Simulation summary

Q: What does HSE06 give for rhombohedral ScBiO₃ in R3c?
A: The formation energy is -2.39 eV atom⁻¹.

Q: What does r2SCAN+rVV10 give for trigonal Nb₃SBr₇ in P3m1?
A: The formation energy is -1.20 eV atom⁻¹.

Q: What does r2SCAN give for tetragonal NbP in I4₁md?
A: The formation energy is -1.11 eV atom⁻¹.

Q: What does r2SCAN give for orthorhombic Zr₈Cr₈FeAg₇S₃₂ in Fmm2?
A: The formation energy is -1.18 eV atom⁻¹.

Task: estimate the r2SCAN+rVV10 result for trigonal Bi₄As₂S₃ in P3̄m1.
Answer: formation energy -0.23 eV atom⁻¹

Q: What does rev-vdW-DF2 give for 1T-MoS2 in P-3m1?
A: The formation energy is -0.69 eV atom⁻¹.
Experiment gives MoS2 (P63/mmc) a formation enthalpy of -275 kJ/mol (298 K).

Q: What does r2SCAN give for LuAlO3 in Pnma?
A: The formation energy is -3.61 eV atom⁻¹.

Task: estimate the r2SCAN+rVV10 result for tetragonal AuCu₂Y₄Sb₈ in I4̄2m.
Answer: formation energy -0.75 eV atom⁻¹